* bare Co(0001), ordered monolayer of the thiol C8H18S (R-SH → RS* + ½ H2, R = octyl), 3.81 molecules per nm², 1 per cell: optB88-vdW on rev-vdW-DF2 geometries (remark: not checked against measurements; uncertain by about 0.2 μB) change in the ferromagnetic slab's spin moment on coating -0.6 μB per molecule
* gas-phase dissociation ZrCl2(NMe2)⁺ → ZrCl2 + NMe2⁺: ωB97M-V//ωB97X-D3(BJ) (remark: not checked against measurements; a ground state's spin is unsure; the ion is taken intact, though it has a lower isomer) dissociation energy at 0 K 6.09 eV
* amorphous In-Ga-Zn-O (In:Ga:Zn = 1:2:1), O atom (bonded to 2 In and 2 Ga; 3.27 Å from the defect) at an O vacancy (charge 0; the missing O was bonded to 1 In, 2 Ga and 1 Zn; nearest metals In at 1.4 Å, Ga at 1.8 Å, Zn at 2.5 Å, Ga at 2.5 Å and Ga at 3.5 Å): DFT (r2SCAN) (remark: not checked against measurements; a learned potential made the glass; with the core hole its sign may differ) initial-state O 1s binding-energy shift (relative to its element's mean in the defect-free film) 0.42 eV, initial-state O 1s binding-energy shift (relative to the same atom without the defect) 0.24 eV
* H-terminated Si(100)-(2×1) (one H per dimer atom) after addition of 1.7 HF per nm², recoil ejection of F from the surface, fluorine at a depth of 0.13 Å from the slab's highest atom, attached through 1 F–Si bond, recoiling perpendicularly outward, 0 K, 1.18 nm² cell: r2SCAN molecular dynamics (remark: this method missed its lab check on differences between elements' cohesive energies) threshold recoil energy 7.68 eV, ratio of the threshold recoil energy to the frozen-atom removal energy 1.22